Simulation summary

Formula & Symmetry & Functional & Result \\
\hline
NbGe6 & P21/c, no. 14 & DFT-r2SCAN & net magnetization 0.0 μ_B/atom \\
AlPtMn2 & P63/mmc, no. 194 & DFT-r2SCAN & volume 15 Å3/atom \\